HISS run on Rh7Ru5 in P2/m, #10, Au substitutional on Rh (next to 5 Rh and 7 Ru), sublattice concentration 1/14 finished: DOS within ~0.4 eV of EF = 0.693 states/eV per atom
LDA run on Ti4O5 in I4/m, #87, C substitutional on O (5-fold site), with 5% carbon finished: DOS within ~0.4 eV of EF = 0.415 states/eV per atom
HSE06 run on ThCr2Si2-type Co2NpSi2 (remark: not the ground state) finished: DOS within ~0.4 eV of EF = 0.338 states/eV per atom, spin polarization around the Fermi energy = 31.47 %, largest single-site spin moment (m_max) = 3.163 μB
r²SCAN run on Zn2Ru2CaB in P4/mmm, #123, neutral vacant Ru site, supercell of 24 atoms finished: DOS within ~0.4 eV of EF = 0.575 states/eV per atom
PBEsol run on Ni3Sn4 in R-3m finished: DOS within ~0.4 eV of EF = 0.407 states/eV per atom
HSE06 run on InCuCo in Cmcm, #63, Sn substitutional on In, sublattice concentration 1/8 finished: DOS within ~0.4 eV of EF = 0.272 states/eV per atom, total spin moment ms of the cell = 0.013 μB, largest single-site spin moment (m_max) = 1.954 μB
vdW-DF2 run on Fe9PtPdNi in Pm finished: DOS within ~0.4 eV of EF = 1.561 states/eV per atom, spin polarization around the Fermi energy = 0.86 %, largest single-site spin moment (m_max) = 2.351 μB
LAK run on WHfSi in Pnma, #62, Nb substitutional on Hf, sublattice concentration 1/8 finished: DOS within ~0.4 eV of EF = 0.385 states/eV per atom
PBEsol run on Ba3Ca in Fm-3m, neutral Ba vacancy (next to 4 Ba and 4 Ca), 32-atom cell finished: DOS within ~0.4 eV of EF = 1.629 states/eV per atom
r²SCAN run on Ti2ZrN4 in Cmcm, #63 finished: DOS within ~0.4 eV of EF = 0.074 states/eV per atom
r²SCAN run on Zr4BN2 in Cmcm, #63, O substitutional on N, sublattice concentration 1/12 finished: DOS within ~0.4 eV of EF = 0.380 states/eV per atom
PBEsol run on NiCu3Sr2As4 in P-4m2, #115 finished: DOS within ~0.4 eV of EF = 0.406 states/eV per atom
optB88-vdW run on YRh4Ge2 in P42/mnm finished: DOS within ~0.4 eV of EF = 0.690 states/eV per atom
TM run on TaNb4VC3 in P3m1, neutral Ta-on-V antisite, 36-atom cell finished: DOS within ~0.4 eV of EF = 0.454 states/eV per atom
PBEsol run on LaAg6Al6 in C2/m, neutral Al vacancy (site 2 of 2), 26-atom cell finished: DOS within ~0.4 eV of EF = 0.336 states/eV per atom
PBEsol run on Ga3ZnIr4Ca2 in P-4m2, #115 finished: DOS within ~0.4 eV of EF = 0.394 states/eV per atom